Q: What does HSEsol give for Ag8BiMg16Ga7Te32 (I-42m)?
A: The net spin moment is 0.00 μB/atom.